Simulation summary

Within the mean of r²SCAN and BEEF-vdW, chemisorbed oxygen on W/Mo(110) capped with one monolayer of Mo (+2% strain) is found to have an O adsorption energy at 1/4 ML coverage of -4.31 eV, a differential E$_{ad}$ of O (θ from 1/4 to 1/2 ML) of -4.05 eV and a surface–subsurface layer swap energy with adsorbed O of 0.12 eV/atom.
Within RPA (VASP, free layers: 2, layers: 4), O/Y(0001) at +2% strain is found to have an O adsorption energy at 1/4 ML coverage of -6.61 eV.